First-principles data

According to r2SCAN+rVV10, the band of the symmetric C-H stretch of CH2 bonded to two C (2 modes per cell) at the reacting site after the step O-H* + SiMe3(NC4H8) → O-SiMe2(NC4H8)* + CH4 on hydroxylated (101) face of α-cristobalite SiO$_2$ with 4.9 OH nm⁻² present as single silanols (1.6 nm² cell) (remark: not checked against measurements; the product may have lower forms) has an infrared intensity (per cell, field normal to the surface) of 6.4 km/mol.
According to r2SCAN molecular dynamics, one impact of a neutral 75 eV Ar atom on fluorinated monoclinic HfO2(-111), with 18.3 F per nm² (incident along the normal, on a line that passes 1.14 Å from F 1.0 Å above the top and 1.30 Å from Hf 0.5 Å below the top, slab at 0 K, depths below the host's highest atom, negative above it) (remark: one trajectory, not a mean) has a kinetic energy of the slab (at 22.3 fs) of 11.55 eV, a kinetic energy of the slab (at 23.3 fs) of 11.65 eV, a kinetic energy of the slab (at 102.3 fs) of 22.33 eV, a kinetic energy of the slab (at 356.9 fs) of 18.50 eV, a kinetic energy of the slab (at 578.7 fs) of 14.77 eV and a kinetic energy of the slab (at 806.3 fs) of 13.87 eV.